Simulation summary

r2SCAN+rVV10 run on BeZn2HgTe4 (No. 121) finished: calculated min. direct gap = 1.53 eV
r2SCAN run on Ta5C3N3 (No. 12), (1 3 -3) face finished: workfunction = 3.62 eV
r2SCAN run on NiCo (No. 187) finished: Wulff-averaged surface energy = 2.45 J/m2, fractional area of the dominant set of symmetry-equivalent faces on the Wulff polyhedron = 33 %, flatness of the crystal's equilibrium form = 1.01, degree of elongation of the equilibrium particle shape = 1, sphericity of the Wulff shape = 0.95, 5 nm particle formation energy = 0.212 eV per atom
r2SCAN+rVV10 run on Ta3MnS6 (No. 36) finished: maximum on-site magnetic moment = 4.03 μB, magnetization = 0.00 T, abs((N_↑ − N_↓)/(N_↑ + N_↓)) at EF = 0.00 %, energy of the lowest non-ferromagnetic order relative to the ferromagnetic state = -6.3 meV per magnetic atom
r2SCAN run on cubic Laves phase Fe2Sc finished: G = 65 GPa, modulus of elasticity = 165 GPa
r2SCAN run on Hf15PbO32 (No. 1) finished: G = 97 GPa, modulus of elasticity = 250 GPa
r2SCAN+rVV10 run on CuAu-ordered Ga2SbAs (No. 115), (2 1 0) face finished: specific surface energy = 0.82 J/m2
r2SCAN+rVV10 run on SnBe8Hg7Te16 (No. 81) finished: volumetric mass density = 6.70 g/cm³, energy above the convex hull of competing phases = 54 meV per atom, cohesive energy = 2.76 eV per atom, DOS at the Fermi level = 0.04 per eV per atom
r2SCAN run on RbInMo8O16 (P-1) finished: G = 41 GPa, modulus of elasticity = 105 GPa
r2SCAN run on Mo2Nb3Ge3C (No. 193), (11-22) face finished: specific surface energy = 1.94 J/m2
r2SCAN run on La2RuAl3 (P63/mmc), (10-10) surface finished: specific surface energy = 1.09 J/m2
QSGW run on alpha-plumbous oxide finished: calculated energy gap = 2.75 eV; vs experiment: band gap 1.9 eV (litharge (α, tetragonal))